Simulation summary

| Compound | Symmetry | System | Functional | Remark | Result |
|---|---|---|---|---|---|
| 4H-SiC | - | Y-for-C substitution (Y(C)), 4H polytype, quasi-cubic (k) C site, charge +3, Y relaxed off the site, like an interstitial beside a vacancy, no free-carrier scattering, 1e20 defects/cm³ | r2SCAN + T-matrix and Boltzmann transport | this method missed its lab check on dopants that give free carriers | average phonon-defect scattering rate at 2 THz due to the mass difference only 0.64 ns⁻¹; average phonon-defect scattering rate at 3 THz due to the mass difference only 4.4 ns⁻¹; average phonon-defect scattering rate at 4 THz due to the mass difference only 24 ns⁻¹; average phonon-defect scattering rate at 6 THz due to the mass difference only 340 ns⁻¹; average phonon-defect scattering rate at 8 THz due to the mass difference only 100 ns⁻¹; average phonon-defect scattering rate at 12 THz due to the mass difference only 70 ns⁻¹ |
| gaseous SiCl2(CH3)2 | - | 10 Pa in 100 Pa of N2 | unimolecular rate theory on ωB97M-V//PBE0-D3(BJ) | this method missed its lab check on main-group rates; faster routes may be missing | log10 of the total unimolecular decomposition rate constant in s⁻¹ at 100 °C, one-step channels -31.8; log10 of the total unimolecular decomposition rate constant in s⁻¹ at 200 °C, one-step channels -22.1; log10 of the total unimolecular decomposition rate constant in s⁻¹ at 300 °C, one-step channels -15.8; log10 of the total unimolecular decomposition rate constant in s⁻¹ at 400 °C, one-step channels -11.3; decomposition temperature at a total one-step unimolecular rate of 0.01 s⁻¹ 730 °C |
| amorphous InGaZnO4 | - | O atom (bonded to 3 Ga; 2.99 Å from the defect) at an O vacancy holding one H (charge -1; as H on metal; the missing O was bonded to 2 In, 1 Ga and 1 Zn; nearest metals In at 1.6 Å, In at 2.0 Å, Zn at 2.2 Å, Ga at 3.3 Å and Ga at 3.4 Å) | r²SCAN | such values missed their lab check; a learned potential made the glass; metals trap two of the electrons, and in HSE06 such forms are almost never as stable as charge +1 | C_Q(¹⁷O) 5.78 MHz; quadrupolar asymmetry parameter η_Q 0.33 |
| GaN in the flat-layer P6_3/mmc-type hexagonal structure (planarity imposed), with Zn on 12.5% and Si on 12.5% of cation sites | - | stress-free, one quasi-random Ga36Zn6Si6N48 cell | r2SCAN+rVV10 | not checked against measurements | energy relative to the wurtzite-type (B4) structure 464.8 meV per formula unit |
| methylated a-SiO2 representing SiOCH, with surface densities of 2.8 nm⁻² for Si-CH3 and 1.4 nm⁻² for OH | - | reaction [C8H17O3P]H* + Ru(EtCp)2 → [C8H17O3P]Ru(EtCp)* + EtCpH (Ru(EtCp)2 = bis(ethylcyclopentadienyl)ruthenium) at a full inhibitor layer of octylphosphonic acid (bound by OctPO3H2 + OH* → PC8H18O3* + H2O; 0.7 per nm²), 1.45 nm² cell | rev-vdW-DF2//r2SCAN+rVV10 | not checked against measurements; one patch of a glass that a learned potential made; the separated products may be too high; the slab may have a lower form | reaction energy from the separated reactants to the separated products 1.90 eV |
| BaPtSi3 | I4mm | r2SCAN structure | PBEsol + Boltzmann transport with a constant mean free path | the same calculation in r2SCAN missed its lab check | low-field Hall coefficient R_0 for H ∥ a at T = 295 K 0.950 ×10⁻¹⁰ m³/C; low-field ordinary Hall coefficient R_H at 295 K for B ∥ c 3.71 ×10⁻¹⁰ m³/C; ordinary R_H at 295 K (low-field limit, directional average, negative if electron-like) 1.87 ×10⁻¹⁰ m³/C |
| N on O's site in amorphous In-Zn oxide (In:Zn = 2:1) | - | - | DD-PBE0 | a learned potential made the glass; not checked against measurements, and a related check on crystals missed; a single hole may be bound too weakly | standard deviation over sites of the effective correlation energy U 0.57 eV |
| reaction CH3* → CH2* + H* on Si-terminated ZrSi2(021) (axes c < a < b) | - | - | harmonic transition-state theory on RPBE//rev-vdW-DF2 | - | log10(k_f/s⁻¹) at 200 °C 2.1; log10(k_f/s⁻¹) at 300 °C 4.0; log10(k_f/s⁻¹) at 400 °C 5.3; log₁₀(k_−1/s⁻¹), reverse step, per site with θ = 1 for each reacting adsorbate, T = 300 °C 6.6 |
| Au_3 cluster adsorbed on Al(111) | - | lowest flat-lying form | r2SCAN+rVV10 | - | minimum Au–Au distance within the cluster 2.86 angstrom; shortest interatomic distance to Al in the surface 2.49 angstrom; μ_spin(cluster), Hirshfeld 0.0 μ_B; energy to detach the cluster from the support with its shape held frozen (positive if bound) 8.01 eV |
| amorphous In-Ga-Zn oxide (In:Ga:Zn = 3:2:1) | - | In atom (neighbours O at 2.08, 2.09, 2.14, 2.15 and 2.46 Å; H at 2.02 Å; nearest metal In at 3.16 Å; 2.02 Å from the defect) at an O vacancy holding one H (charge 0; as H on metal; the missing O was bonded to 3 In; nearest metals In at 2.0 Å, In at 2.3 Å, In at 2.5 Å, In at 3.0 Å and In at 3.5 Å) | HSE06 on r2SCAN geometries | a learned potential made the glass; it may ionize in a larger cell; this form is never the stable one in HSE06 | s-orbital spin population in the atom's PAW sphere 0.009 electrons; atomic p spin population (PAW sphere) 0.015 electrons; d-projected spin population within the atomic PAW sphere 0.005 electrons |
| the gas-phase reaction InMe2I → InMe2 + I | - | - | a collision-limit estimate on ωB97M(2)//PBE0-D3(BJ) | not checked against measurements | common logarithm of an upper bound on the high-pressure-limit rate constant in s⁻¹ at 200 °C -17.7; common logarithm of an upper bound on the high-pressure-limit rate constant in s⁻¹ at 300 °C -11.7; common logarithm of an upper bound on the high-pressure-limit rate constant in s⁻¹ at 400 °C -7.5 |
| cyclo[C(CCH3)CCHCHCH]* → cyclo[C(CCH3)CCCHCH]* + H* on Ni/Si-terminated NiSi(111) | - | - | optB88-vdW//rev-vdW-DF2 | not checked against measurements | ΔE of reaction with adsorbates at infinite separation -0.50 eV |
| monoclinic HfO2 | - | Si-N pair (Si(Hf)–N(i)), in its lowest form at each charge | HSE06 | not checked against measurements | hydrostatic strain-induced shift in formation energy for charge state q = +1 at ΔV/V = -1.5%, with E_F at the valence band maximum 102 meV; hydrostatic strain-induced shift in formation energy for charge state q = +1 at ΔV/V = +1.5%, with E_F at the valence band maximum -100 meV; formation enthalpy change of the defect in charge state +1 with -2% equibiaxial strain in the (001) plane, Fermi energy at the valence-band edge -166 meV; change in defect formation energy at -1% strain under uniaxial stress along [100], charge state +1, Fermi level at the VBM 58 meV; change in defect formation energy at +1% strain under uniaxial stress along [100], charge state +1, Fermi level at the VBM -56 meV |
| polar orthorhombic (Pca21) HfO2 with Sr on 3.12% of the cation sites and compensating vacancies on 1.56% of the O sites | - | (111) film at -2% biaxial strain, one quasi-random Hf31SrO63 cell, single domain, axis 1 the long one and 3 along the polarization as counted from fluorite | LDA | not checked against measurements | elastic constant C44 95 GPa; elastic constant C55 101 GPa; elastic constant C66 136 GPa |
| LaRh3Si2 | Imma | r2SCAN structure, axes c < a < b | HSE06 | - | a-axis ρ₀λ figure of merit in the constant-mean-free-path approximation 28.9 ×10⁻¹⁶ Ω m²; b-axis ρ₀λ figure of merit in the constant-mean-free-path approximation 47.1 ×10⁻¹⁶ Ω m²; ρλ along the c axis at constant λ 62.3 ×10⁻¹⁶ Ω m²; ρ×λ figure of merit (constant mean free path, from the isotropic average of the conductivity tensor) 41.7 ×10⁻¹⁶ Ω m² |
| alpha-Al2O3 | R-3c | Rh at an interstitial site (Rh(i)), net spin 1 μB at charge 0 and 0 μB at charge -1 | HISS | - | mass-weighted lattice relaxation ΔQ between the 0 and -1 charge states 9.52 amu^½ Å; maximum atomic displacement between charge states 0 and -1 0.76 angstrom |
| gas-phase dissociation Hf(CH2tBu)Cl3 → HfCl3 + CH2tBu | - | - | B2GP-PLYP-D3(BJ)//ωB97X-D3(BJ) | not checked against measurements | 0 K bond dissociation energy 3.31 eV |
| NH3-facilitated reaction of water with Si(OH)3-SiH3 (a silicon cluster model) that breaks the Si–Si bond in aqueous solution | - | 3 further explicit waters, etchant at 1 mol/L, associative path | PBE0-D3(BJ)/SMD//B3LYP-D4 | this method missed its lab check | free energy of the product complex with respect to the isolated reactants at 25 °C -80.2 kJ/mol |
| gas-phase reaction TiCp2Cl2 + HF → TiCp2FCl + HCl | - | - | transition-state theory on CCSD(T)//PBE0-D3(BJ) | not checked against measurements; the barrier from the reactants' complex may be much higher | common logarithm of the pseudo-unimolecular rate constant in s⁻¹ at 200 °C with the co-reactant at 100 Pa -2.7; common logarithm of the pseudo-unimolecular rate constant in s⁻¹ at 300 °C with the co-reactant at 100 Pa -1.7; common logarithm of the pseudo-unimolecular rate constant in s⁻¹ at 400 °C with the co-reactant at 100 Pa -1.1 |
| uncovered Re(0001) surface | - | etch step HF(g) → F (on 3 Re) + H (on 3 Re) (HF breaking its H-F bond), 1.05 nm² cell | r2SCAN+rVV10 | - | F-H separation at the saddle point (bond broken in the reaction) 1.23 angstrom; lower-bound estimate of the imaginary harmonic frequency at the transition state 1118 cm^-1 |
| KNb4O6 | P4/mmm | r2SCAN structure | HSE06 + Boltzmann transport with a constant mean free path | the same calculation in r2SCAN missed its lab check | low-field Hall coefficient R_0 for H ∥ a at T = 295 K 0.859 ×10⁻¹⁰ m³/C; low-field ordinary Hall coefficient R_H at 295 K for B ∥ c 6.20 ×10⁻¹⁰ m³/C; ordinary R_H at 295 K (low-field limit, directional average, negative if electron-like) 2.64 ×10⁻¹⁰ m³/C |
| PtAl2 | Fm-3m | neutral Al vacancy, removed Al referred to the pure element | r2SCAN+rVV10 on rescaled r2SCAN geometries | not checked against measurements | E_form 2.49 eV |
| SiClI/NiSi2(111) (Si-terminated) | - | - | optB88-vdW//rev-vdW-DF2 | the same calculation in rev-vdW-DF2 missed its lab check; some starts fell apart, so it may be short-lived | formation energy referenced to gas-phase HCl, SiH4, HI and H2 -2.11 eV |
| isolated neutral Cu–W diatomic system | - | lowest electronic state found, relative to the separate atoms | scalar-relativistic ωB97M-V | not checked against measurements | pair interaction energy at an interatomic distance of 0.8 Å 415.2 eV; pair interaction energy at an interatomic distance of 0.9 Å 243.6 eV |
| gaseous Ti(NMe2)(OH)⁻ | - | doublet, anion of: (dimethylamido)(hydroxo)titanium | ωB97M-V//ωB97X-D3(BJ) | - | electronic energy difference E(quartet) − E(doublet) 0.46 eV |
| [Cr(C2O4)(H2O)4]⁺ cation in water | - | octahedral, quartet, ligand bound by 2 carboxyl O; ligand, in any protonation state: oxalate | B3LYP-D4/C-PCM with no outer waters | - | highest vibrational wavenumber in the harmonic approximation 3796 cm^-1 |
| bond scission in adsorbed SiBrI yielding SiI* + Br* on the Si/Ti-terminated (131) plane of the C54 polymorph of TiSi2 (Miller indices for a < b < c) | - | - | rev-vdW-DF2 | not checked against measurements; a bond is so stretched that an adsorbate may be little more than its pieces; the surface itself rearranges | ΔE of reaction with adsorbates at infinite separation 0.15 eV |
| gas-phase reaction Co(EtCp)2 → Co(EtCp) + EtCp | - | - | r2SCAN+rVV10//PBE0-D3(BJ) | not checked against measurements; a ground state's spin is unsure | enthalpy of reaction at 298 K 395.9 kJ/mol |
| Si(100)-(2×1), with one H on each dimer atom | - | reaction Si-H* + GeCl4 → Si-Cl* + GeHCl3, 1.18 nm² cell, gas at 10 Pa | transition-state theory on HSE06-D3(BJ)//r2SCAN+rVV10 | r2SCAN+rVV10 missed its lab check on sticking probabilities | base-10 logarithm of the per-site net rate in s⁻¹ at 150 °C, assuming no competing reactions -10.8; base-10 logarithm of the per-site net rate in s⁻¹ at 250 °C, assuming no competing reactions -8.6; base-10 logarithm of the per-site net rate in s⁻¹ at 350 °C, assuming no competing reactions -7.1; base-10 logarithm of the per-site net rate in s⁻¹ at 450 °C, assuming no competing reactions -6.0 |
| heterobilayer with GaSe-structured AlTe on top of polar α-In2Se3 | - | 1×1 on 1×1 cells, the polar layer strained to fit | r2SCAN+rVV10 | not checked against measurements | biaxial strain of the α-In2Se3 layer 1.23 %; magnitude of the electrostatic potential step across a lone α-In2Se3 layer on this lattice 1.339 V; biaxial strain of the GaSe-type AlTe layer 0.00 % |
| free-standing (110) slab of monoclinic (P21/c) ZrO2 with 8 cation layers | - | at -3% biaxial strain, bare | r2SCAN+rVV10 | not checked against measurements | surface energy (mean of both faces, relative to the equally strained crystal) 1.90 J/m2; E − E_bulk(monoclinic P21/c, unstrained) 601.5 meV per cation; total energy of the uncleaved crystal at matching strain relative to that of undeformed monoclinic bulk (space group P21/c) 64.3 meV per cation; absolute electrostatic potential energy difference between the vacuum regions on either side of the slab 0.00 eV |
| amorphous In-Ga-Zn oxide (In:Ga:Zn = 2:1:1) | - | O atom (bonded to 3 In and 1 Ga at 1.95 to 2.44 Å), defect-free, quenched sample 4 | LAK on r2SCAN geometries | such values missed their lab check; a learned potential made the glass | C_Q(¹⁷O) 2.84 MHz |